Simulation summary

Ge dangling bond with three O back-bonds plus an added Cl atom near the interface between GeO₂ and Ge(001), 3.6 angstroms inside the GeO₂ (amorphous) from interface 2; HISS (remark: one site in one model; shallow levels aren't counted; a lower structure may be missing); charge state stable for all Fermi levels in the Ge band gap: 0.00 e